Calculated properties

Co in Fm-3m, Mn-C pair (Mn on Co's site and interstitial C), 108-site supercell
functional: PBEsol on rescaled r2SCAN geometries
remark: not checked against measurements; only an order of magnitude, with no vibrational entropy
common logarithm of the equilibrium pair formation constant at 100 °C (pairs over the product of unbound solutes, each normalised per host atom, at infinite dilution): 2.6
common logarithm of the equilibrium pair formation constant at 400 °C (pairs over the product of unbound solutes, each normalised per host atom, at infinite dilution): 1.9

Cu in Fm-3m, Zr-F pair (Zr on Cu's site and F on Cu's site), 108-site supercell
functional: PBEsol on rescaled r2SCAN geometries
remark: not checked against measurements; the interaction reaches far, so further shells and periodic images may matter; only an order of magnitude, with no vibrational entropy
common logarithm of the equilibrium pair formation constant at 100 °C (pairs over the product of unbound solutes, each normalised per host atom, at infinite dilution): 12.8
common logarithm of the equilibrium pair formation constant at 400 °C (pairs over the product of unbound solutes, each normalised per host atom, at infinite dilution): 7.1

Ru in P6₃/mmc, hexagonal, Cu_Ru-C_i pair, 96-atom host supercell
functional: RPBE on rescaled r2SCAN geometries
remark: not checked against measurements; only an order of magnitude, with no vibrational entropy
common logarithm of the equilibrium pair formation constant at 100 °C (pairs over the product of unbound solutes, each normalised per host atom, at infinite dilution): 3.0
common logarithm of the equilibrium pair formation constant at 400 °C (pairs over the product of unbound solutes, each normalised per host atom, at infinite dilution): 2.2

Nb in Im-3m, cubic, H-N interstitial pair, 108-atom host supercell
functional: RPBE on rescaled r2SCAN geometries
remark: not checked against measurements; the interaction reaches far, so further shells and periodic images may matter; only an order of magnitude, with no vibrational entropy
common logarithm of the equilibrium pair formation constant at 100 °C (pairs over the product of unbound solutes, each normalised per host atom, at infinite dilution): 1.4
common logarithm of the equilibrium pair formation constant at 400 °C (pairs over the product of unbound solutes, each normalised per host atom, at infinite dilution): 1.1

Ir in Fm-3m, cubic, Ru_Ir–O_Ir pair (with O off-center), 108-atom host supercell
functional: PBEsol on rescaled r2SCAN geometries
remark: not checked against measurements; may include binding to the vacancy beside O; only an order of magnitude, with no vibrational entropy
common logarithm of the equilibrium pair formation constant at 100 °C (pairs over the product of unbound solutes, each normalised per host atom, at infinite dilution): 3.7
common logarithm of the equilibrium pair formation constant at 400 °C (pairs over the product of unbound solutes, each normalised per host atom, at infinite dilution): 2.3

Al in Fm-3m, cubic, Mo_Al-H_i pair, 108-atom host supercell
functional: PBEsol on rescaled r2SCAN geometries
remark: not checked against measurements; only an order of magnitude, with no vibrational entropy
common logarithm of the equilibrium pair formation constant at 100 °C (pairs over the product of unbound solutes, each normalised per host atom, at infinite dilution): 4.1

Mo in Im-3m, Cl-H pair (Cl on Mo's site and interstitial H), 108-site supercell
functional: RPBE on rescaled r2SCAN geometries
remark: not checked against measurements; only an order of magnitude, with no vibrational entropy
common logarithm of the equilibrium pair formation constant at 100 °C (pairs over the product of unbound solutes, each normalised per host atom, at infinite dilution): 7.4
common logarithm of the equilibrium pair formation constant at 400 °C (pairs over the product of unbound solutes, each normalised per host atom, at infinite dilution): 4.0